In2GaAs2Sb (Cm), (010) surface, 6.4 Å film by r2SCAN meta-GGA -> ionization energy 5.00 eV
InGaS2 (R3m), sheet, 3 layers by DFT-LDA (remark: doubtful) -> ionization energy 6.35 eV
Sc3Al2N5 (C2/m, no. 12) by MACE-MPA-0 (machine-learned potential) -> volume 10.3 Å³/atom
NaLiNb2O6 (R3, no. 146) by DFT (PBEsol) -> calculated widest gap near the Fermi level 3.941 eV, calculated gap between filled and empty levels 3.941 eV